DFT results

formula  space group  system  method  remark  result
As1 Zn4  Pm-3m, no. 221  -  LDA  -  cell volume per atom 21 A^3/atom
Co1 Ni2 Pd1  P4/mmm, no. 123  -2% biaxial strain in the (001) plane  PBEsol  -  (001) out-of-plane strain 2.534 %
C26H16O2  P21/c  at 1 GPa  rVV10  -  direction-averaged hole mass mh (harmonic mean) 1.564 m0
CeIrAl4Sn2  P4/mmm  -  mBEEF  -  magnetic moment per atom 0.2 Bohr magnetons per atom
Au1 Mo4  Fmmm, no. 69  -  PET-OMat-S (machine-learned potential)  without LO-TO splitting  ω_max(Γ) 243 cm^-1
Co1 Ni4 Pd2  R3m, no. 160  -  MACE-MPA-0 (machine-learned potential)  -  lowest zone-center optical phonon frequency (negative if imaginary) 57.11 cm^-1
Ag2 Li1 Pt5  I4/mmm, no. 139  -  PET-MAD-S 1.6 (machine-learned potential)  -  formation energy -0.2 eV/atom
Cu1 In2 Ni3  P3m1, no. 156  on the lattice of Au3CuIn2  HSE06  doubtful: a control may not isolate what it is meant to, or may not be quite as described  magnetic moment per atom 0.2 Bohr magnetons per atom